| compound | space group | system | method | remark | result |
|---|---|---|---|---|---|
| NiAl | Pm-3m | suspended (100)-oriented film, 0.72 nm in thickness,, 5 atomic layers thick, Al-terminated top and bottom, top side covered with 6.1 ordered Cl adatoms per nm², current in the [010] direction at 300 K | RPBE on rescaled r2SCAN geometries | not checked against measurements | conductance per unit width in the ballistic limit (Fermi energy shifted by -0.2 eV) 8.92 G₀/nm; conductance per unit width in the ballistic limit (Fermi energy shifted by -0.1 eV) 8.50 G₀/nm; conductance per unit width in the ballistic limit (Fermi energy shifted by +0.1 eV) 8.03 G₀/nm; conductance per unit width in the ballistic limit (Fermi energy shifted by +0.2 eV) 8.65 G₀/nm |
| MoP | P-6m2 | suspended (0001)-oriented film, 1.11 nm in thickness,, 7 atomic layers thick, Mo-terminated top and bottom, top side covered with 5.5 ordered N adatoms per nm², current in the [11-20] direction at 300 K | DFT (r2SCAN) | not checked against measurements | conductance per unit width in the ballistic limit (Fermi energy shifted by -0.2 eV) 7.22 G₀/nm; conductance per unit width in the ballistic limit (Fermi energy shifted by -0.1 eV) 6.30 G₀/nm; conductance per unit width in the ballistic limit (Fermi energy shifted by +0.1 eV) 5.84 G₀/nm; conductance per unit width in the ballistic limit (Fermi energy shifted by +0.2 eV) 4.77 G₀/nm |
| Ir | Fm-3m | suspended (100)-oriented film, 0.96 nm in thickness,, 5-monolayer film, J ∥ [001], 300 K | DFT (r2SCAN) | not checked against measurements | G_ball/W 21.5 G₀/nm; area-specific ballistic conductance G_bal/A 1.73 ×10¹⁵ S/m²; ballistic conductance per unit area relative to bulk 0.855; (σ/τ)/(σ/τ)_bulk at equal constant τ 0.711 |
| CoAl | Pm-3m | suspended (110)-oriented film, 1.4 nm in thickness,, 7-monolayer film, J ∥ [1-10], 300 K | r2SCAN on rescaled PBEsol geometries | not checked against measurements | conductance per unit width in the ballistic limit (Fermi energy shifted by -0.2 eV) 8.21 G₀/nm; conductance per unit width in the ballistic limit (Fermi energy shifted by -0.1 eV) 7.84 G₀/nm; conductance per unit width in the ballistic limit (Fermi energy shifted by +0.1 eV) 6.27 G₀/nm; conductance per unit width in the ballistic limit (Fermi energy shifted by +0.2 eV) 7.40 G₀/nm |
| Ta | Im-3m | suspended (110)-oriented film, 1.4 nm in thickness,, 6-monolayer film, J ∥ [001], 300 K | PBEsol on rescaled r2SCAN geometries | not checked against measurements | conductance per unit width in the ballistic limit (Fermi energy shifted by -0.2 eV) 31.2 G₀/nm; conductance per unit width in the ballistic limit (Fermi energy shifted by -0.1 eV) 30.1 G₀/nm; conductance per unit width in the ballistic limit (Fermi energy shifted by +0.1 eV) 29.8 G₀/nm; conductance per unit width in the ballistic limit (Fermi energy shifted by +0.2 eV) 28.4 G₀/nm |
| CoSi2 | Fm-3m | free-standing 0.75 nm thick (110) film, 4 atomic layers, with 5 N atoms/nm² adsorbed in an ordered layer on the top face, 300 K, current along [001] | RPBE on rescaled r2SCAN geometries | not checked against measurements | G_ball/W 4.35 G₀/nm; area-specific ballistic conductance G_bal/A 0.443 ×10¹⁵ S/m²; ballistic conductance per unit area relative to bulk 0.562; (σ/τ)/(σ/τ)_bulk at equal constant τ 0.228; ballistic conductance relative to the clean film along the same crystal direction 0.682 |
| Mo | Im-3m | suspended (100)-oriented film, 0.95 nm in thickness,, 6-monolayer film, J ∥ [001], 300 K | RPBE on rescaled r2SCAN geometries | not checked against measurements | conductance per unit width in the ballistic limit (Fermi energy shifted by -0.2 eV) 14.4 G₀/nm; conductance per unit width in the ballistic limit (Fermi energy shifted by -0.1 eV) 13.9 G₀/nm; conductance per unit width in the ballistic limit (Fermi energy shifted by +0.1 eV) 11.0 G₀/nm; conductance per unit width in the ballistic limit (Fermi energy shifted by +0.2 eV) 9.06 G₀/nm |
| Rh | Fm-3m | suspended (100)-oriented film, 1.33 nm in thickness,, 7-monolayer film, J ∥ [001], 300 K | PBEsol + non-self-consistent spin-orbit coupling on rescaled r2SCAN geometries | not checked against measurements | G_ball/W 30.7 G₀/nm; area-specific ballistic conductance G_bal/A 1.80 ×10¹⁵ S/m²; ballistic conductance per unit area relative to bulk 0.768; (σ/τ)/(σ/τ)_bulk at equal constant τ 0.578 |
| NbAs | I4_1md | suspended (001)-oriented film, 1.18 nm in thickness,, 8-atomic-layer asymmetric slab, ordered N adsorption on the Nb-terminated top side at 8.3 × 10¹⁴ atoms/cm², 300 K, conduction along the high-conductance in-plane <100> axis | PBEsol + non-self-consistent spin-orbit coupling on rescaled r2SCAN geometries | not checked against measurements | conductance per unit width in the ballistic limit (Fermi energy shifted by -0.2 eV) 8.07 G₀/nm; conductance per unit width in the ballistic limit (Fermi energy shifted by -0.1 eV) 8.05 G₀/nm; conductance per unit width in the ballistic limit (Fermi energy shifted by +0.1 eV) 5.12 G₀/nm; conductance per unit width in the ballistic limit (Fermi energy shifted by +0.2 eV) 4.53 G₀/nm |
| RuAl | Pm-3m | suspended (111)-oriented film, 0.78 nm in thickness,, 9 atomic layers thick, Al-terminated top and bottom, top side covered with 6.5 ordered H adatoms per nm², current in the [1-21] direction at 300 K | DFT (r2SCAN) | not checked against measurements | conductance per unit width in the ballistic limit (Fermi energy shifted by -0.2 eV) 6.50 G₀/nm; conductance per unit width in the ballistic limit (Fermi energy shifted by -0.1 eV) 6.11 G₀/nm; conductance per unit width in the ballistic limit (Fermi energy shifted by +0.1 eV) 5.98 G₀/nm; conductance per unit width in the ballistic limit (Fermi energy shifted by +0.2 eV) 6.41 G₀/nm |
| Al3Sc | Pm-3m | free-standing 1.02 nm thick (100) film, 5 atomic layers, both faces Al-terminated, with 6 Cl atoms/nm² adsorbed in an ordered layer on the top face, 300 K, current along [011] | RPBE on rescaled r2SCAN geometries | not checked against measurements | G_ball/W 5.52 G₀/nm; area-specific ballistic conductance G_bal/A 0.414 ×10¹⁵ S/m²; ballistic conductance per unit area relative to bulk 0.737; (σ/τ)/(σ/τ)_bulk at equal constant τ 0.586; ballistic conductance relative to the clean film along the same crystal direction 0.766 |
| Pt | Fm-3m | suspended (100)-oriented film, 1.76 nm in thickness,, 9-monolayer film, J ∥ [011], 300 K | PBEsol + non-self-consistent spin-orbit coupling | not checked against measurements | G_ball/W 30.9 G₀/nm; area-specific ballistic conductance G_bal/A 1.36 ×10¹⁵ S/m²; ballistic conductance per unit area relative to bulk 0.769; (σ/τ)/(σ/τ)_bulk at equal constant τ 0.561 |
| IrAl | Pm-3m | suspended (110)-oriented film, 2.33 nm in thickness,, 11-monolayer film, J ∥ [1-10], 300 K | DFT (r2SCAN) | not checked against measurements | G_ball/W 7.67 G₀/nm; area-specific ballistic conductance G_bal/A 0.255 ×10¹⁵ S/m²; ballistic conductance per unit area relative to bulk 0.834; (σ/τ)/(σ/τ)_bulk at equal constant τ 0.696 |
| TiSi2 | Fddd | suspended (001)-oriented film, 2.34 nm in thickness,, a < b < c setting, 11 atomic planes, 300 K, I ∥ [1-10] | PBEsol on rescaled r2SCAN geometries | not checked against measurements | G_ball/W 12.6 G₀/nm; area-specific ballistic conductance G_bal/A 0.420 ×10¹⁵ S/m²; ballistic conductance per unit area relative to bulk 0.672; (σ/τ)/(σ/τ)_bulk at equal constant τ 0.450 |
| Os | P63/mmc | free-standing 3.02 nm thick (0001) film, 14 atomic layers, 300 K, current along [1-100] | RPBE on rescaled r2SCAN geometries | not checked against measurements | G_ball/W 47.0 G₀/nm; area-specific ballistic conductance G_bal/A 1.19 ×10¹⁵ S/m²; ballistic conductance per unit area relative to bulk 1.07; (σ/τ)/(σ/τ)_bulk at equal constant τ 0.974 |
| CuAl2 | I4/mcm | suspended (110)-oriented film, 1.41 nm in thickness,, atomic layers: 13, termination: Al on both faces, as-cut spacing to next Al layer: 1.35 Å, temperature: 300 K, transport direction: [001] | DFT (r2SCAN) | not checked against measurements | conductance per unit width in the ballistic limit (Fermi energy shifted by -0.2 eV) 13.5 G₀/nm; conductance per unit width in the ballistic limit (Fermi energy shifted by -0.1 eV) 13.5 G₀/nm; conductance per unit width in the ballistic limit (Fermi energy shifted by +0.1 eV) 14.7 G₀/nm; conductance per unit width in the ballistic limit (Fermi energy shifted by +0.2 eV) 13.8 G₀/nm |
| MoSi2 | I4/mmm | suspended (001)-oriented film, 0.78 nm in thickness,, 6-atomic-layer slab, both surfaces Si-terminated, unrelaxed spacing of 1.29 Å to the subsurface Mo layer, ordered Cl adlayer (9.7 atoms/nm²) on the top surface, T = 300 K, transport along [010] | RPBE on rescaled r2SCAN geometries | not checked against measurements; the adsorbed atoms are so close that they probably repel and overlap | conductance per unit width in the ballistic limit (Fermi energy shifted by -0.2 eV) 5.11 G₀/nm; conductance per unit width in the ballistic limit (Fermi energy shifted by -0.1 eV) 5.04 G₀/nm; conductance per unit width in the ballistic limit (Fermi energy shifted by +0.1 eV) 7.74 G₀/nm; conductance per unit width in the ballistic limit (Fermi energy shifted by +0.2 eV) 5.45 G₀/nm |
| WC | P-6m2 | free-standing 0.44 nm thick (11-20) film, 3 atomic layers, 300 K, current along [0001] | RPBE on rescaled r2SCAN geometries | not checked against measurements; functionals differ widely on its moments | conductance per unit width in the ballistic limit (Fermi energy shifted by -0.2 eV) 5.86 G₀/nm; conductance per unit width in the ballistic limit (Fermi energy shifted by -0.1 eV) 6.45 G₀/nm; conductance per unit width in the ballistic limit (Fermi energy shifted by +0.1 eV) 6.25 G₀/nm; conductance per unit width in the ballistic limit (Fermi energy shifted by +0.2 eV) 6.38 G₀/nm |
| Ag | Fm-3m | free-standing 1.23 nm thick (100) film, 6 atomic layers, 300 K, current along [011] | PBEsol on rescaled r2SCAN geometries | not checked against measurements | G_ball/W 13.6 G₀/nm; area-specific ballistic conductance G_bal/A 0.865 ×10¹⁵ S/m²; ballistic conductance per unit area relative to bulk 0.935; (σ/τ)/(σ/τ)_bulk at equal constant τ 0.866 |
| ZrN | Fm-3m | suspended (110)-oriented film, 0.49 nm in thickness,, 3-monolayer film, J ∥ [001], 300 K | RPBE on rescaled r2SCAN geometries | not checked against measurements | G_ball/W 3.49 G₀/nm; area-specific ballistic conductance G_bal/A 0.552 ×10¹⁵ S/m²; ballistic conductance per unit area relative to bulk 0.536; (σ/τ)/(σ/τ)_bulk at equal constant τ 0.243; majority-spin fraction of the ballistic conductance 46 % |
| Au | Fm-3m | suspended (110)-oriented film, 0.44 nm in thickness,, 3-monolayer film, J ∥ [001], 300 K | PBEsol on rescaled r2SCAN geometries | not checked against measurements | G_ball/W 5.07 G₀/nm; area-specific ballistic conductance G_bal/A 0.907 ×10¹⁵ S/m²; ballistic conductance per unit area relative to bulk 1.03; (σ/τ)/(σ/τ)_bulk at equal constant τ 0.835 |
| W | Im-3m | suspended (110)-oriented film, 0.67 nm in thickness,, 3 atomic layers thick, top surface covered by an ordered chlorine overlayer at 7 atoms nm⁻², T = 300 K, current ∥ [1-1-1] | PBEsol on rescaled r2SCAN geometries | not checked against measurements; the adsorbed atoms are so close that they probably repel and overlap | G_ball/W 9.30 G₀/nm; area-specific ballistic conductance G_bal/A 1.08 ×10¹⁵ S/m²; ballistic conductance per unit area relative to bulk 1.13; (σ/τ)/(σ/τ)_bulk at equal constant τ 0.673; ballistic conductance relative to the clean film along the same crystal direction 0.724 |
| WSi2 | I4/mmm | suspended (110)-oriented film, 0.45 nm in thickness,, 2-monolayer film, J ∥ [1-1-1], 300 K | RPBE on rescaled r2SCAN geometries | not checked against measurements | conductance per unit width in the ballistic limit (Fermi energy shifted by -0.2 eV) 5.41 G₀/nm; conductance per unit width in the ballistic limit (Fermi energy shifted by -0.1 eV) 4.71 G₀/nm; conductance per unit width in the ballistic limit (Fermi energy shifted by +0.1 eV) 5.36 G₀/nm; conductance per unit width in the ballistic limit (Fermi energy shifted by +0.2 eV) 4.91 G₀/nm |
| Ru | P63/mmc | free-standing 1.71 nm thick (0001) film, 8 atomic layers, with 7.9 O atoms/nm² adsorbed in an ordered layer on the top face, 300 K, current along [11-20] | DFT (r2SCAN) | not checked against measurements | G_ball/W 26.6 G₀/nm; area-specific ballistic conductance G_bal/A 1.21 ×10¹⁵ S/m²; ballistic conductance per unit area relative to bulk 0.830; (σ/τ)/(σ/τ)_bulk at equal constant τ 0.581; ballistic conductance relative to the clean film along the same crystal direction 0.800 |
| Cu | Fm-3m | suspended (100)-oriented film, 5.01 nm in thickness,, 28-monolayer film, J ∥ [001], 300 K | RPBE on rescaled r2SCAN geometries | not checked against measurements | conductance per unit width in the ballistic limit (Fermi energy shifted by -0.2 eV) 66.2 G₀/nm; conductance per unit width in the ballistic limit (Fermi energy shifted by -0.1 eV) 67.2 G₀/nm; conductance per unit width in the ballistic limit (Fermi energy shifted by +0.1 eV) 69.1 G₀/nm; conductance per unit width in the ballistic limit (Fermi energy shifted by +0.2 eV) 69.8 G₀/nm |
| NiSi | Pnma | suspended (100)-oriented film, 0.77 nm in thickness,, 12-atomic-layer slab, both surfaces Si-terminated, unrelaxed spacing of 0.87 Å to the subsurface Ni layer, ordered F adlayer (5.4 atoms/nm²) on the top surface, T = 300 K, transport along [001] | RPBE on rescaled r2SCAN geometries | not checked against measurements | conductance per unit width in the ballistic limit (Fermi energy shifted by -0.2 eV) 4.64 G₀/nm; conductance per unit width in the ballistic limit (Fermi energy shifted by -0.1 eV) 4.10 G₀/nm; conductance per unit width in the ballistic limit (Fermi energy shifted by +0.1 eV) 4.23 G₀/nm; conductance per unit width in the ballistic limit (Fermi energy shifted by +0.2 eV) 3.60 G₀/nm |
| CoSi | P2_13 | suspended (100)-oriented film, 0.22 nm in thickness,, 4-atomic-layer slab, Co/Si termination on both sides, each cleaved 0.87 Å above the next Co/Si layer, in-plane current along the more conductive <100> direction at 300 K | RPBE on rescaled r2SCAN geometries | not checked against measurements; the relaxation wasn't fully converged; functionals differ widely on its moments | conductance per unit width in the ballistic limit (Fermi energy shifted by -0.2 eV) 3.06 G₀/nm; conductance per unit width in the ballistic limit (Fermi energy shifted by -0.1 eV) 2.43 G₀/nm; conductance per unit width in the ballistic limit (Fermi energy shifted by +0.1 eV) 3.63 G₀/nm; conductance per unit width in the ballistic limit (Fermi energy shifted by +0.2 eV) 3.14 G₀/nm |
| Nb | Im-3m | suspended (110)-oriented film, 3.05 nm in thickness,, 13-monolayer film, J ∥ [001], 300 K | RPBE on rescaled r2SCAN geometries | not checked against measurements | G_ball/W 67.5 G₀/nm; area-specific ballistic conductance G_bal/A 1.70 ×10¹⁵ S/m²; ballistic conductance per unit area relative to bulk 0.900; (σ/τ)/(σ/τ)_bulk at equal constant τ 0.821 |
| PtAl | P2_13 | suspended (110)-oriented film, 0.69 nm in thickness,, conduction along [001] at 300 K, slab of 12 atomic layers cleaved to leave Al 0.65 Å above the underlying Al/Pt plane on each face | PBEsol on rescaled r2SCAN geometries | not checked against measurements | conductance per unit width in the ballistic limit (Fermi energy shifted by -0.2 eV) 4.79 G₀/nm; conductance per unit width in the ballistic limit (Fermi energy shifted by -0.1 eV) 4.41 G₀/nm; conductance per unit width in the ballistic limit (Fermi energy shifted by +0.1 eV) 4.71 G₀/nm; conductance per unit width in the ballistic limit (Fermi energy shifted by +0.2 eV) 4.09 G₀/nm |
| Al | Fm-3m | suspended (111)-oriented film, 5.07 nm in thickness,, 22-monolayer film, J ∥ [10-1], 300 K | DFT (r2SCAN) | not checked against measurements | G_ball/W 73.4 G₀/nm; area-specific ballistic conductance G_bal/A 1.12 ×10¹⁵ S/m²; ballistic conductance per unit area relative to bulk 0.818; (σ/τ)/(σ/τ)_bulk at equal constant τ 0.675 |